Simulation summary

Q: What does r2SCAN give for HfTe [P-6m2]?
A: The volume is 23 Å³/atom.